Computed values

* tetragonal Li2LuInO4 (I-4m2), cell parameters taken from Li2ScInO4: SevenNet-l3i5 (machine-learned potential) wavenumber of the lowest-lying optical phonon at the Brillouin zone centre (negative if imaginary) 79.32 cm-1
* monoclinic GaAl (Cm), sheared by +4.5% between the [001] and [010] axes: rev-vdW-DF2 density of states N(E) averaged over approximately EF ± 0.2 eV 0.389 states/eV per atom
* WMoS2Se2, sheet, +3.2% uniaxial strain along a shortest lattice vector, other dimensions held: r2SCAN meta-GGA CBM depth below vacuum 4.34 eV
* trigonal PbCdTe2 (P3m1): GLLB-SC effective mass of electrons 0.35 m₀
* rhombohedral VNiSi4 (R-3m): MACE-MPA-0 (machine-learned potential) wavenumber of the lowest-lying optical phonon at the Brillouin zone centre (negative if imaginary) 135.1 cm-1
* monoclinic Cu2CdSnO4 (C2/m): DFT (PBEsol) atomic volume 13.9 Å³/atom
* tetragonal VMoC2 (P4/mmm): DFT (PBE) formation enthalpy -0.20 eV per atom
* hexagonal SnZnS2 (P-6m2): HSE06 hybrid DFT computed minimum direct band gap 2.079 eV